Calculated properties

Al(N(CH₃)₂)2(Me-amd)* → Al(N(CH₃)₂)(Me-amd)* + N(CH₃)₂* on the Al/Ru-terminated RuAl(110) surface, Me-amd: N,N'-dimethylacetamidinate by r²SCAN+rVV10//rev-vdW-DF2 (remark: the same calculation in rev-vdW-DF2 missed its lab check; the slab's lower magnetic state isn't used) => barrier height from the adsorbed reactant to the transition state 0.42 eV, transition-state energy referenced to the vapour-phase reactant -2.62 eV
the reaction Ni(dmap)2* → Ni(dmap)* + dmap* on Al/Ni-terminated NiAl(110) precovered with 1.2 dmap per nm², 1.64 nm² cell, dmap: 1-dimethylamino-2-propoxide by RPBE//rev-vdW-DF2 (remark: the layer has a lower arrangement that the search missed; the search may have missed a lower arrangement of the layer; DFT didn't follow the whole path; the reactant is unbound in this method, so this means little) => barrier height from the adsorbed reactant to the transition state 0.04 eV
CH₃CH₂OH* dissociation to CH₂CH₂OH* + H* on Cl/Ir(111) with 7.8 Cl atoms/nm², simulation cell of 1.03 nm² in the surface plane by rev-vdW-DF2 (remark: this method missed its lab check on clean surfaces' barriers; the layer rearranges into a higher form than its reference, and a lower one may exist; the barrier may be too high, as the path starts above the reactants' lowest state; the search may have missed a lower arrangement of the layer) => barrier height from the adsorbed reactant to the transition state 1.34 eV, activation energy of the reverse reaction from the separately adsorbed products 0.45 eV
reaction chd* → cyclo[CH2CHCHCHCHCH]* + H* on Rh(111) precovered with 1.3 hfac per nm², 1.57 nm² cell, chd: 1,3-cyclohexadiene, hfac: hexafluoroacetylacetonate by RPBE//rev-vdW-DF2 => barrier height from the adsorbed reactant to the transition state 0.30 eV